First-principles data

Within r²SCAN+rVV10 with HSE06 band edges, R-3m PdCoO2(01-12) on Pmc21 ScAlN2(010) [wurtzite (10-10)] (remark: this method failed a lab check: a barrier's change between two metals on one substrate) is found to have an n-type SBH of 2.70 eV and a p-type SBH of 1.51 eV.
R-3m MoB2(10-14) on P63/mmc Be(0001) was studied in r²SCAN+rVV10, where its work of separation per unit area equals 3.26 J/m², its minimum interfacial distance equals 1.94 Å and its V_CPD equals -0.66 eV.